DFT results

## Fe-Co-Ni compound Fe3CoNi (space group R3m), (11-20) slab, 7.4 Å thick
GGA-PBEsol results
remark: not the ground state
surface energy: 2.69 J/m²

## lithium phosphide LiP (space group P21/c), calcium-on-lithium substitution (Ca_Li) (9-fold site), 1 in every 32 substituted
PET-OMat-S+D3(BJ) (machine-learned potential) results
substitution energy: -0.22 eV

## RbCrSe2 (space group R-3m), (11-20) surface, 7.6 Å film
mBEEF results
ionization potential: 3.87 eV

## NbMoS2Se2 (space group P-6m2), neutral selenium vacancy (V_Se), 24-atom supercell, elemental reference states
PET-OMat-S (machine-learned potential) results
remark: doubtful: it includes the strain energy of another functional's geometry
defect formation energy: 3.00 eV

## Ta3WS7Se (space group Cm), bromine-on-sulfur substitution (Br_S) (site 2 of 7), 1 in every 21 substituted
HSE12s+SOC results
density of states within about 0.4 eV of the Fermi level: 0.393 states/eV per atom

## zirconium titanium ruthenium nitride Zr2TiRuN4 (space group P21/m), (100) slab, 10.2 Å thick
PET-OMAD-S (machine-learned potential) results
surface energy: 2.27 J/m²

## Pt-Co-Ga compound PtCoGa (space group P-1)
GGA-PBEsol results
net moment: 0.36 μB per atom

## Be2SSe (space group I-42d), antimony-on-sulfur substitution (Sb_S), 1 in every 8 substituted
SOGGA11 results
remark: doubtful
net spin moment of the cell: 0.333 μB
largest spin moment on one atom: 0.070 μB